Simulation summary

Calculations on C4H20MnN2O10S2 in P-1 with r2SCAN+U+rVV10 yield an isochoric specific heat at 298 K of 1.06 J/(g K).

Calculations on TeSO5 in P-1 with r2SCAN and r2SCAN+rVV10 yield an electronic permittivity of 3.59, an ionic permittivity of 17.5, a refractive index of 1.89, a birefringence of 0.168, a reflectance below the gap of 0.096 and an electronic polarisability of 10.3 Å³ per formula unit.

Calculations on Gd3Cu3Sb4 in I-43d (temperature: 300 K) with r²SCAN yield a median free path (heat carriers) of 40 nm, a median speed (heat carriers) of 2.2 km/s and a median lifetime (heat carriers) of 13 ps.

With r²SCAN, we obtain for Ca2LaAgF8 in I4/mmm a rms displacement along one axis at 298 K (Ag) of 0.106 Å, a rms displacement along one axis at 298 K (Ca) of 0.088 Å, a rms displacement along one axis at 298 K (La) of 0.080 Å and a rms displacement along one axis at 298 K (F) of 0.107 Å.